Computed values

amorphous multicomponent oxide with In, Ga and Zn cations in a mole ratio of 1:1:4, 48 Zn atoms, no defects, quench #5 by r²SCAN (remark: not checked against measurements; a learned potential made the glass) -> mean initial-state Zn 1s binding-energy shift (of the 39 bonded to 4 O, relative to the mean of all) 0.00 eV, mean initial-state Zn 1s binding-energy shift (of the 8 bonded to 5 O, relative to the mean of all) -0.05 eV
amorphous In-Ga-Zn oxide (In:Ga:Zn = 1:4:1), 12 Zn atoms, defect-free, quenched sample 3 by r²SCAN (remark: not checked against measurements; a learned potential made the glass) -> mean initial-state Zn 1s binding-energy shift (of the 9 bonded to 4 O, relative to the mean of all) 0.04 eV, mean initial-state Zn 1s binding-energy shift (of the 3 bonded to 5 O, relative to the mean of all) -0.13 eV